We ran HISS on a Co substitutional on Zn in zinc-blende ZnS (total magnetization (μB): 3 for q = 0, 2 for q = -1) (remark: such barriers missed their lab check, and real ones can be far lower) and found that its classical electron capture barrier at charge 0 from the configuration coordinate diagram is 0.10 eV and its Marcus barrier height for electron trapping at the defect with charge 0 is 0.09 eV.

When interstitial Ta in β-Si3N4 in P63/m (net spin 2 μB at charge +1 and 1 μB at charge 0) is calculated with DD-r²SCAN (remark: such barriers missed their lab check, and real ones can be far lower), the classical electron capture barrier at charge +1 from the configuration coordinate diagram is 1.84 eV and the Marcus barrier height for electron trapping at the defect with charge +1 is 1.34 eV.

When a Sc substitutional on Hf adjacent to an interstitial H atom in HZO (HfZrO4) in Pc, monoclinic (net spin moment: 1 μB for charge +1, 0 μB for charge 0, metastable defect configuration for charge +1) is calculated with HSE06 (remark: the host also self-traps holes; such barriers missed their lab check, and real ones can be far lower), the classical thermal barrier for hole capture from the 1D configuration-coordinate model, starting charge state 0 is 0.09 eV.

We ran HISS on a Li substitutional on Ga adjacent to a S substitutional on N in gallium nitride (GaN) (total magnetization (μB): 1 for q = 0, 0 for q = -1) (remark: from an extrapolated curve; such barriers missed their lab check, and real ones can be far lower) and found that its classical thermal barrier for hole capture from the 1D configuration-coordinate model, starting charge state -1 is 0.08 eV.

When a C substitutional on As adjacent to a vacancy on the Ga sublattice in gallium arsenide (GaAs) (total magnetization (μB): 2 for q = -2, 1 for q = -3) is calculated with r2SCAN (remark: the pair isn't bound at some charges; from an extrapolated curve; such barriers missed their lab check, and real ones can be far lower), the classical thermal barrier for hole capture from the 1D configuration-coordinate model, starting charge state -3 is 0.75 eV.

When a Pt substitutional on Mg in magnesium oxide (MgO) (total magnetization (μB): 1 for q = +1, 2 for q = 0) is calculated with HISS (remark: a lower electronic state was found; the carrier changes its orbital on the way; such barriers missed their lab check, and real ones can be far lower), the classical electron capture barrier at charge +1 from the configuration coordinate diagram is 0.53 eV, the Marcus barrier height for electron trapping at the defect with charge +1 is 0.61 eV and the Marcus activation energy for hole capture by the defect in charge state 0 is 0.57 eV.

We ran HSE06 on a N substitutional on O in anatase (titanium dioxide) (net spin moment: 1 μB for charge +6, 0 μB for charge +5, metastable defect configuration for charge +5) (remark: it has rearranged away from the named sites; one charge is never the lowest (negative U); an unsure charge correction; the host also self-traps holes; such barriers missed their lab check, and real ones can be far lower) and found that its classical thermal barrier for hole capture from the 1D configuration-coordinate model, starting charge state +5 is 0.00 eV and its Marcus activation energy for hole capture by the defect in charge state +5 is 0.00 eV.

We ran DD-r²SCAN on N on C's site next to interstitial N in 4H-SiC in P63mc (on the quasi-cubic site of C, net spin 1 μB at charge +1 and 0 μB at charge 0, in a metastable form at charge 0) (remark: it has rearranged away from the named sites; the carrier changes its orbital on the way; from an extrapolated curve; such barriers missed their lab check, and real ones can be far lower) and found that its classical thermal barrier for hole capture from the 1D configuration-coordinate model, starting charge state 0 is 0.02 eV.

When a N substitutional on O adjacent to a Sn substitutional on In in IGZO (InGaZnO4) in P2/m, monoclinic (ordered cation sublattice, In site [6 O, avg. 2.19 Å] and O site [1 Ga + 3 In, avg. 2.15 Å], net moment 1 μB (charge +3) and 2 μB (charge +2), charge +2 in a metastable configuration) is calculated with r2SCAN (remark: it has rearranged away from the named sites; one charge is never the lowest (negative U); the pair isn't bound at some charges; one vibration describes it poorly; such barriers missed their lab check, and real ones can be far lower), the classical thermal barrier for hole capture from the 1D configuration-coordinate model, starting charge state +2 is 0.08 eV.

When an As substitutional on Ga in β-gallium oxide (Ga sublattice position coordinated by 4 O atoms, mean separation 1.84 Å, total spin magnetization 0 μB (charge state +2), 1 μB (charge state +1)) is calculated with DD-r²SCAN (remark: one charge is never the lowest (negative U); from an extrapolated curve; such barriers missed their lab check, and real ones can be far lower), the classical electron capture barrier at charge +2 from the configuration coordinate diagram is 0.14 eV and the Marcus barrier height for electron trapping at the defect with charge +2 is 0.13 eV.

When an As substitutional on Zn in zinc oxide (ZnO) (total magnetization (μB): 0 for q = +3, 1 for q = +2) is calculated with HISS (remark: one charge is never the lowest (negative U); such barriers missed their lab check, and real ones can be far lower), the classical thermal barrier for hole capture from the 1D configuration-coordinate model, starting charge state +2 is 0.13 eV.

We ran HSE06 on a Tc substitutional on Zr in monoclinic zirconia (total magnetization (μB): 1 for q = -4, 0 for q = -5) (remark: one charge is never the lowest (negative U); such barriers missed their lab check, and real ones can be far lower) and found that its classical electron capture barrier at charge -4 from the configuration coordinate diagram is 0.03 eV and its Marcus barrier height for electron trapping at the defect with charge -4 is 0.03 eV.

We ran HISS on a Mg substitutional on Al in rhombohedral lanthanum aluminate in R-3c, rhombohedral (total magnetization (μB): 2 for q = +1, 1 for q = 0) (remark: from an extrapolated curve; such barriers missed their lab check, and real ones can be far lower) and found that its classical electron capture barrier at charge +1 from the configuration coordinate diagram is 2.26 eV, its classical thermal barrier for hole capture from the 1D configuration-coordinate model, starting charge state 0 is 0.08 eV and its Marcus activation energy for hole capture by the defect in charge state 0 is 0.11 eV.

We ran HSE06 on a Br substitutional on O in bixbyite indium oxide in Ia-3, cubic (total magnetization (μB): 0 for q = +3, 1 for q = +2) (remark: the host also self-traps holes; such barriers missed their lab check, and real ones can be far lower) and found that its classical thermal barrier for hole capture from the 1D configuration-coordinate model, starting charge state +2 is 0.39 eV.

When an As antisite on the Ga site in CuAu-type InGaAs2 (total magnetization (μB): 0 for q = +2, 1 for q = +1) is calculated with DD-r²SCAN (remark: such barriers missed their lab check, and real ones can be far lower), the classical electron capture barrier at charge +2 from the configuration coordinate diagram is 0.11 eV, the Marcus barrier height for electron trapping at the defect with charge +2 is 0.11 eV, the classical thermal barrier for hole capture from the 1D configuration-coordinate model, starting charge state +1 is 0.00 eV and the Marcus activation energy for hole capture by the defect in charge state +1 is 0.00 eV.

We ran HSE06 on an Au substitutional on Cd in cadmium telluride (CdTe) (total magnetization (μB): 1 for q = 0, 0 for q = -1) (remark: such barriers missed their lab check, and real ones can be far lower) and found that its classical electron capture barrier at charge 0 from the configuration coordinate diagram is 1.38 eV, its Marcus barrier height for electron trapping at the defect with charge 0 is 2.02 eV and its Marcus activation energy for hole capture by the defect in charge state -1 is 0.08 eV.

We ran HISS on a F substitutional on O in sinoite (disilicon dinitride oxide) (net spin moment: 1 μB for charge 0, 0 μB for charge -1, metastable defect configuration for charge 0) (remark: one charge is never the lowest (negative U); it has rearranged away from the named sites; one vibration describes it poorly; such barriers missed their lab check, and real ones can be far lower) and found that its classical electron capture barrier at charge 0 from the configuration coordinate diagram is 0.05 eV, its Marcus barrier height for electron trapping at the defect with charge 0 is 0.06 eV and its Marcus activation energy for hole capture by the defect in charge state -1 is 0.06 eV.

We ran HSE06 on a vacancy on the O sublattice adjacent to an interstitial H atom in alpha-quartz silica (total magnetization (μB): 0 for q = +3, 1 for q = +2) (remark: one charge is never the lowest (negative U); the pair isn't bound at some charges; an unsure charge correction; the carrier changes its orbital on the way; such barriers missed their lab check, and real ones can be far lower) and found that its classical thermal barrier for hole capture from the 1D configuration-coordinate model, starting charge state +2 is 0.28 eV and its Marcus activation energy for hole capture by the defect in charge state +2 is 0.11 eV.

We ran HISS on a substitutional As atom adjacent to a monovacancy in germanium (Ge) (total magnetization (μB): 0 for q = -1, 1 for q = -2) (remark: the spin is unsure; such barriers missed their lab check, and real ones can be far lower) and found that its classical electron capture barrier at charge -1 from the configuration coordinate diagram is 0.31 eV and its Marcus barrier height for electron trapping at the defect with charge -1 is 0.42 eV.

We ran DD-r²SCAN on a C substitutional on O adjacent to a Si substitutional on Hf in monoclinic hafnium oxide (O sublattice position coordinated by 4 Hf atoms, mean separation 2.20 Å, total spin magnetization 1 μB (charge state +1), 0 μB (charge state 0)) (remark: it has rearranged away from the named sites; one charge is never the lowest (negative U); such barriers missed their lab check, and real ones can be far lower) and found that its classical electron capture barrier at charge +1 from the configuration coordinate diagram is 0.40 eV and its Marcus barrier height for electron trapping at the defect with charge +1 is 0.30 eV.

When a Cr substitutional on In in indium phosphide (InP) (total magnetization (μB): 2 for q = +1, 3 for q = 0) is calculated with HISS (remark: may be a broken-symmetry spin state; such barriers missed their lab check, and real ones can be far lower), the classical thermal barrier for hole capture from the 1D configuration-coordinate model, starting charge state 0 is 0.01 eV and the Marcus activation energy for hole capture by the defect in charge state 0 is 0.01 eV.

When a substitutional Al atom adjacent to a substitutional Pt atom in silicon (Si) (total magnetization (μB): 1 for q = 0, 0 for q = -1) is calculated with HSE06 (remark: the spin is unsure; from an extrapolated curve; such barriers missed their lab check, and real ones can be far lower), the classical electron capture barrier at charge 0 from the configuration coordinate diagram is 0.17 eV.

We ran r2SCAN on a vacancy on the Ge sublattice in tetragonal germanium dioxide (total magnetization (μB): 1 for q = -3, 0 for q = -4) (remark: such barriers missed their lab check, and real ones can be far lower) and found that its classical electron capture barrier at charge -3 from the configuration coordinate diagram is 0.22 eV, its Marcus barrier height for electron trapping at the defect with charge -3 is 0.25 eV and its Marcus activation energy for hole capture by the defect in charge state -4 is 0.31 eV.

We ran HISS on a vanadium substitutional on Ga in gallium phosphide (GaP) (total magnetization (μB): 2 for q = 0, 3 for q = -1) (remark: from an extrapolated curve; such barriers missed their lab check, and real ones can be far lower) and found that its classical electron capture barrier at charge 0 from the configuration coordinate diagram is 0.69 eV and its classical thermal barrier for hole capture from the 1D configuration-coordinate model, starting charge state -1 is 2.24 eV.